Calculated properties

m-ZrO₂ (100) slab in vacuum (P21/c, 6 cation layers), double-sided H₂O adsorption, 2 per side per 28 Å² cell by LDA on r²SCAN+rVV10 geometries (remark: not checked against measurements; sensitive to the arrangement of H) -> size of the vacuum-level shift from one face to the other 0.00 eV
m-HfO₂ (110) slab in vacuum (P21/c, 8 cation layers), double-sided H₂O adsorption, 2 per side per 38 Å² cell by r²SCAN on r²SCAN+rVV10 geometries (remark: not checked against measurements; sensitive to the arrangement of H) -> size of the vacuum-level shift from one face to the other 0.01 eV
a free-standing (010) film of 6 cation layers cut from polar orthorhombic (Pca21) Hf0.5Zr0.5O2, polar axis c, Hf and Zr in alternate planes, with 1 NH3 taken up on each face per 27 Å² cell by LDA on r²SCAN+rVV10 geometries (remark: not checked against measurements; sensitive to the arrangement of H) -> size of the vacuum-level shift from one face to the other 0.00 eV
free-standing (100)-oriented anatase TiO₂ film (I41/amd, 8 cation layers thick), 2×1 lateral supercell (A = 72 Å²), top and bottom surfaces each carrying 10 H₂O by r²SCAN on r²SCAN+rVV10 geometries (remark: not checked against measurements; some molecules are loosely bound and turn easily; sensitive to the arrangement of H) -> size of the vacuum-level shift from one face to the other 0.00 eV